DFT results

We ran DFT (r2SCAN) on a Ga atom (bonded to 5 O; 3.98 Å from the defect) at an O vacancy holding one H (charge +1; as H on metal; the missing O was bonded to 1 Ga and 2 Zn; nearest metals Ga at 1.6 Å, Zn at 2.0 Å, Zn at 2.1 Å, Zn at 3.4 Å and Ga at 3.6 Å) in amorphous InGaZnO4 of low density (5.24 g/cm³) (remark: such values missed their lab check; a learned potential made the glass) and found that its ⁷¹Ga quadrupole coupling constant (C_Q) is 10.8 MHz and its electric field gradient asymmetry parameter is 0.78.